Calculated properties

ordered GaSb0.25As0.75 (P3m1), neutral Ga vacancy (site 4 of 4), 32-atom supercell, elemental reference states by PET-OMat-S (machine-learned potential) → defect formation enthalpy ΔHf 1.60 eV
HfSnS2Se2 (P3m1), neutral Sn vacancy, 24-atom cell, from the pure elements by r2SCAN meta-GGA (remark: doubtful: it includes the strain energy of another functional's geometry) → defect formation enthalpy ΔHf 3.31 eV